DFT results

compound & space group & system & functional & result \\
\hline
Sc2GaN3 & Immm & at 20 GPa & DFT (PBE) & longest Ga–neighbour distance in the first coordination sphere 2.189 angstrom; change in cell volume -8.156 % \\
Ga2Al2SbPAs2 & Aem2 & -3% biaxial strain in the (010) plane & DFT (r2SCAN) & longest Ga–neighbour distance in the first coordination sphere 2.561 angstrom; perpendicular strain ε$_{⊥}$ along the (010) normal 1.919 % \\
GaAl$_{5}$Sb$_{3}$As$_{3}$ & Pm & +1% uniaxial deformation along [001] & DFT (PBEsol) & longest Ga–neighbour distance in the first coordination sphere 2.627 angstrom; mean transverse strain ε$_{trans}$ -0.213 % \\
Ga$_{3}$AsSb$_{2}$ & Imm2 & -0.5% uniaxial deformation along [010] & DFT (PBE) & longest Ga–neighbour distance in the first coordination sphere 2.685 angstrom; mean transverse strain ε$_{trans}$ 0.110 % \\
Sr2Ga3Al5 & P2 & -3.6% uniaxial strain along [001] & DFT (PBEsol) & longest Ga–neighbour distance in the first coordination sphere 2.673 angstrom; mean transverse strain ε$_{trans}$ 1.021 % \\
Zn$_{2}$GaAl$_{3}$O$_{8}$ & Cm & (100)-plane biaxial strain: +0.8% & DFT (PBEsol) & longest Ga–neighbour distance in the first coordination sphere 2.025 angstrom; perpendicular strain ε$_{⊥}$ along the (100) normal -0.543 % \\
Ga6AlN7 & C2/m & -0.5% biaxial strain in the (100) plane & DFT (PBE) & longest Ga–neighbour distance in the first coordination sphere 2.173 angstrom; perpendicular strain ε$_{⊥}$ along the (100) normal 0.435 % \\
Ag$_{5}$CuGaSn & Pmm2 & +1.5% uniaxial deformation along [100] & DFT (PBE) & longest Ga–neighbour distance in the first coordination sphere 2.965 angstrom; mean transverse strain ε$_{trans}$ -0.517 % \\
InGa$_{2}$N$_{3}$ & Cmc2$_{1}$ & -0.5% uniaxial deformation along [100] & DFT (PBEsol) & longest Ga–neighbour distance in the first coordination sphere 1.974 angstrom \\
In2AlGaO6 & Cm & -0.8% biaxial strain in the (001) plane & DFT (PBEsol) & longest Ga–neighbour distance in the first coordination sphere 1.927 angstrom; perpendicular strain ε$_{⊥}$ along the (001) normal 0.342 % \\
Ga3AlSb4 & Amm2 & -2% uniaxial strain along [010] & DFT (LDA) & longest Ga–neighbour distance in the first coordination sphere 2.631 angstrom; mean transverse strain ε$_{trans}$ 0.495 % \\
InGa$_{2}$Al$_{3}$P$_{6}$ & Pm & (010)-plane biaxial strain: +1% & DFT (PBEsol) & longest Ga–neighbour distance in the first coordination sphere 2.393 angstrom; perpendicular strain ε$_{⊥}$ along the (010) normal -0.597 % \\
Sc$_{6}$GaN$_{7}$ & Immm & (001)-plane biaxial strain: +0.5% & DFT (PBEsol) & longest Ga–neighbour distance in the first coordination sphere 2.244 angstrom; perpendicular strain ε$_{⊥}$ along the (001) normal -0.237 % \\
Ga$_{4}$Al$_{4}$N$_{7}$P & Cm & (010)-plane biaxial strain: -2.4% & DFT (PBEsol) & longest Ga–neighbour distance in the first coordination sphere 2.166 angstrom; perpendicular strain ε$_{⊥}$ along the (010) normal 1.750 % \\
AlIn$_{2}$Ga$_{3}$N$_{6}$ & Cm & +1% uniaxial deformation along [100] & DFT (PBE) & longest Ga–neighbour distance in the first coordination sphere 2.046 angstrom; mean transverse strain ε$_{trans}$ -0.253 % \\
beta-InGaO$_{3}$ & - & -0.5% uniaxial deformation along [010] & DFT (PBEsol) & longest Ga–neighbour distance in the first coordination sphere 1.873 angstrom; mean transverse strain ε$_{trans}$ 0.159 % \\
GaAlO$_{3}$ & Cm & (100)-plane biaxial strain: -2.25% & DFT (PBEsol) & longest Ga–neighbour distance in the first coordination sphere 2.070 angstrom; perpendicular strain ε$_{⊥}$ along the (100) normal 2.674 % \\
Na9Ga4 & Cmcm & -4.5% biaxial strain in the (001) plane & DFT (r2SCAN) & longest Ga–neighbour distance in the first coordination sphere 2.499 angstrom; perpendicular strain ε$_{⊥}$ along the (001) normal 1.849 % \\
Ga$_{3}$AlAs$_{4}$ & Pm & (001)-plane biaxial strain: +1% & DFT (PBEsol) & longest Ga–neighbour distance in the first coordination sphere 2.481 angstrom; perpendicular strain ε$_{⊥}$ along the (001) normal -0.430 % \\
Ga$_{3}$Al$_{3}$NAs$_{5}$ & Pmm2 & (001)-plane biaxial strain: -1.6% & DFT (PBE) & longest Ga–neighbour distance in the first coordination sphere 2.445 angstrom; perpendicular strain ε$_{⊥}$ along the (001) normal 1.484 % \\
In2GaSb2Bi & Imm2 & -3% uniaxial strain along [001] & DFT (PBEsol) & longest Ga–neighbour distance in the first coordination sphere 2.747 angstrom; mean transverse strain ε$_{trans}$ 1.122 % \\
CuGaSe$_{2}$ & Pmn2$_{1}$ & (100)-plane biaxial strain: +2% & DFT (LDA) & longest Ga–neighbour distance in the first coordination sphere 2.497 angstrom; perpendicular strain ε$_{⊥}$ along the (100) normal -1.707 % \\
Ga$_{3}$AlP$_{3}$As & Cm & -1.5% uniaxial deformation along [010] & DFT (PBEsol) & longest Ga–neighbour distance in the first coordination sphere 2.441 angstrom; mean transverse strain ε$_{trans}$ 0.349 % \\
In2AlGaN4 & Cm & -0.5% biaxial strain in the (100) plane & DFT (PBEsol) & longest Ga–neighbour distance in the first coordination sphere 2.011 angstrom; perpendicular strain ε$_{⊥}$ along the (100) normal 0.333 % \\